DFT results

compound & space group & case & functional & frequency of the lowest Γ-point optical mode (negative values denote imaginary frequencies) [1/cm] \\
\hline
rock-salt InN & Fm-3m & -1.5% uniaxial strain along [110] & DFT (PBEsol) & 245.1 \\